First-principles data

DD-r²SCAN + one-dimensional multiphonon theory with HSE06 coupling predicts that the (V_{C}–V_{C}) defect complex in 4H-silicon carbide (space group No. 186) (on the hexagonal site of C and the quasi-cubic site of C, net spin 0 μB at charge +2 and 1 μB at charge +1) (remark: such values missed their lab check badly, and real capture can be far faster) has a direct nonradiative multiphonon hole capture cross section at room temperature, initial charge state +1 of 3.3e-20 cm².

HSE06 + one-dimensional multiphonon theory predicts that C_{i} in baddeleyite-type hafnium oxide (net spin 0 μB at charge 0 and 1 μB at charge -1, in a metastable form at charge 0) (remark: one charge is never the lowest (negative U); depends on where the coupling is taken; such values missed their lab check badly, and real capture can be far faster) has a direct multiphonon-emission cross section for conduction-band electron capture at room temperature, q = 0 of 3.5e-15 cm², a direct multiphonon-emission cross section for conduction-band electron capture at 150 K, q = 0 of 3.4e-15 cm², a direct multiphonon-emission cross section for conduction-band electron capture at 450 K, q = 0 of 3.6e-15 cm², a Cn (300 K, direct multiphonon capture, defect charge q = 0 before capture) of 3.3e-08 cm³/s and an activation energy of the electron capture cross-section near 300 K, charge state 0 of 0.00 eV.